Simulation summary

When Mo substituting for W in WRh3 in P63/mmc (1 in 6) is calculated with GGA-PBEsol, the average DOS within approximately ±0.4 eV of the Fermi level is 0.716 states/eV per atom. When As substituting for Ag in α′-Ag3In in Pm-3m (1 in 24) is calculated with r²SCAN, the average DOS within approximately ±0.4 eV of the Fermi level is 0.303 states/eV per atom. When monoclinic Hf2PtGe2 in C2/m is calculated with HSE, the average DOS within approximately ±0.2 eV of the Fermi level is 0.238 states/eV per atom. When a neutral N vacancy (site 2 of 2) in wurtzite-derived BeSiN2 (supercell of 32 atoms) is calculated with mBJ, the net spin magnetisation per cell is 1 μB and the highest spin moment of any atom is 0.196 μB. We ran LDA on an Au substitutional on Ni in tetragonal RhNiP in P4/nmm (1 of 8 replaced) (remark: doubtful: it includes the strain energy of another functional's geometry) and found that its substitutional energy is 3.26 eV. We ran MS-PBEl on a neutral Sb vacancy (site 1 of 3) in rhombohedral In4Ga3Sb7 in R3 (supercell of 28 atoms) (remark: doubtful) and found that its net spin magnetisation per cell is 0.236 μB and its highest spin moment of any atom is 0.030 μB. When the (001) lambda-MnO2 surface (4.0 Å thick) is calculated with PBEsol+SOC (remark: not the ground state; doubtful: it includes the strain energy of another functional's geometry), the surface formation energy is 1.07 J/m². When the neutral C interstitial in monoclinic Ag5Al7 in Pm (24-site supercell, μ_Al at the Al-rich limit) is calculated with LDA (remark: doubtful: it includes the strain energy of another functional's geometry), the defect formation energy is 1.46 eV.